K2Zr(BO3)2 in R-3m, silicon substitutional on boron (Si_{B}) / r2SCAN with HSE06 band edges (remark: further charges may be stable) / E(+1/-1) - E_VBM: 3.12 eV / E_CBM - E(+1/-1): 2.17 eV
Rb2In2(Te4O10)(TeO3)2 in P-1, O vacancy, site 2i at 0.27 0.89 0.15 / DD-RSH-CAM (remark: further charges may be stable) / E(+2/+1) - E_VBM: 2.79 eV / E_CBM - E(+2/+1): 2.94 eV / E(+1/0) - E_VBM: 3.24 eV / E_CBM - E(+1/0): 2.50 eV
CaSi2O5 in P-1, chlorine substitutional on oxygen (Cl_{O}), Wyckoff position 2i (0.07, 0.2, 0.39) / HSE / E(+1/-1) - E_VBM: 4.93 eV / E_CBM - E(+1/-1): 2.01 eV
Ag2In2Se3S in C2, sulfur vacancy (V_{S}) / r2SCAN+rVV10 with HSE06 band edges / E(+2/0) - E_VBM: 0.20 eV / E_CBM - E(+2/0): 0.97 eV
antipolar orthorhombic hafnium oxide, aluminum substitutional on hafnium (Al_{Hf}) / r2SCAN with HSE06 band edges / E(+3/+1) - E_VBM: 0.48 eV / E_CBM - E(+3/+1): 5.49 eV / E(+1/-1) - E_VBM: 1.31 eV / E_CBM - E(+1/-1): 4.66 eV
Ca9CdO10 in C2/m, Cd vacancy / HSE / E(-1/-2) - E_VBM: 0.93 eV / E_CBM - E(-1/-2): 4.16 eV
copper indium aluminum telluride (Cu2InAlTe4) in I-42m, hydrogen in an interstitial position (H_{i}) / HSE / E(+1/-1) - E_VBM: 0.54 eV / E_CBM - E(+1/-1): 0.65 eV
monoclinic ZrO2 in P21/c, Si on Zr's site next to a vacancy of O / r²SCAN / E(+2/0) - E_VBM: 3.32 eV / E(0/-1) - E_VBM: 3.69 eV / E(-1/-2) - E_VBM: 4.22 eV
rubidium silver sulfide (RbAg3S2) in C2/m, fluorine substitutional on sulfur (F_{S}), Wyckoff position 4i (0.2, 0, 0.7) / HSE / E(+1/-1) - E_VBM: 0.62 eV / E_CBM - E(+1/-1): 0.53 eV
LiNbO3-type zinc metagermanate, lithium substitutional on zinc (Li_{Zn}) / r2SCAN with HSE06 band edges (remark: further charges may be stable) / E(0/-1) - E_VBM: 0.68 eV / E_CBM - E(0/-1): 3.00 eV
yttrium orthoaluminate (YAlO3) in Pnma, interstitial oxygen (O_{i}) / HSE (remark: further charges may be stable) / E(+1/0) - E_VBM: 0.82 eV / E_CBM - E(+1/0): 6.61 eV / E(0/-2) - E_VBM: 3.89 eV / E_CBM - E(0/-2): 3.54 eV
hexagonal yttrium oxysulfide, oxygen vacancy (V_{O}) / r2SCAN with HSE06 band edges / E(-1/-2) - E_VBM: 4.13 eV / E_CBM - E(-1/-2): 0.01 eV
K-phase YSiO2N in C2/c, oxygen-on-nitrogen antisite defect (O_{N}), Wyckoff position 8f (0.1, 0.34, 0.12) / HSE (remark: By its imaginary polar vibration the perfect crystal would distort at 0 K, and these numbers are for the undistorted form) / E(+1/-1) - E_VBM: 4.66 eV / E_CBM - E(+1/-1): 1.11 eV
AgCuCdSiS4 in I-4, magnesium substitutional on copper (Mg_{Cu}) / r2SCAN with HSE06 band edges / E(+1/0) - E_VBM: 2.08 eV / E_CBM - E(+1/0): 0.03 eV
La4Si2O7Se3 in I4_1/amd, zirconium substitutional on lanthanum (Zr_{La}), Wyckoff site 16h, x = 0, y = 0.01, z = 0.33 / r2SCAN with HSE06 band edges / E(+1/0) - E_VBM: 2.21 eV / E_CBM - E(+1/0): 1.12 eV / E(0/-1) - E_VBM: 2.59 eV / E_CBM - E(0/-1): 0.74 eV / E(-1/-2) - E_VBM: 3.09 eV / E_CBM - E(-1/-2): 0.24 eV
RuPS in P21/c, P vacancy / HSE (remark: further charges may be stable) / E(+1/0) - E_VBM: 0.36 eV / E_CBM - E(+1/0): 0.87 eV / E(0/-1) - E_VBM: 0.71 eV / E_CBM - E(0/-1): 0.53 eV
Sr3Ga2P4 in C2/c, Mg on Ga's site / HSE (remark: further charges may be stable) / E(+1/-1) - E_VBM: 0.03 eV / E_CBM - E(+1/-1): 1.74 eV
YSc2In3Se6 in C2/m, Mg on Sc's site / r2SCAN+rVV10 with HSE06 band edges / E(0/-1) - E_VBM: 0.00 eV / E_CBM - E(0/-1): 0.73 eV
AgGaSiS4 in I-4, fluorine substitutional on sulfur (F_{S}) / r2SCAN with HSE06 band edges / E(+1/0) - E_VBM: 2.10 eV / E_CBM - E(+1/0): 1.46 eV / E(0/-1) - E_VBM: 2.32 eV / E_CBM - E(0/-1): 1.24 eV
calcium magnesium nitride (CaMg2N2) in P-3m1, oxygen substitutional on nitrogen (O_{N}) / HSE / E(+1/0) - E_VBM: 3.24 eV / E_CBM - E(+1/0): 0.01 eV
α-quartz silica in P3_221, defect pair of a carbon substitutional on oxygen and a carbon substitutional on oxygen (C_{O}–C_{O}) / HSE (remark: the host may rearrange around C_O–C_O(+2)) / E(+2/0) - E_VBM: 2.06 eV / E_CBM - E(+2/0): 5.72 eV
Cu3NbSe2S2 in Cmm2, interstitial H / HSE (remark: further charges may be stable) / E(+1/-1) - E_VBM: 1.36 eV / E_CBM - E(+1/-1): 0.95 eV
Mo2O4(P2O7) in Pnma, antimony substitutional on molybdenum (Sb_{Mo}), multiplicity 4, Wyckoff letter c, fractional position -0.0, 0.25, 0.22 / r2SCAN with HSE06 band edges / E(+2/+1) - E_VBM: 1.02 eV / E_CBM - E(+2/+1): 3.19 eV / E(+1/0) - E_VBM: 1.76 eV / E_CBM - E(+1/0): 2.46 eV / E(0/-1) - E_VBM: 2.77 eV / E_CBM - E(0/-1): 1.45 eV
C7H10N2 in P2_1/c, hydrogen vacancy (V_{H}) / DD-RSH-CAM (remark: further charges may be stable) / E(+1/0) - E_VBM: 0.22 eV / E_CBM - E(+1/0): 5.82 eV / E(0/-1) - E_VBM: 2.98 eV / E_CBM - E(0/-1): 3.07 eV